Computed values

- SnPbSi6C4Ge4 in Pm, monoclinic: PET-MAD-S 1.6 (machine-learned potential) (remark: doubtful: the cell and its end members may not have kept one structure) formation energy referenced to the Pm phases of SnSi3C2Ge2 and PbSi3C2Ge2 28.09 meV per atom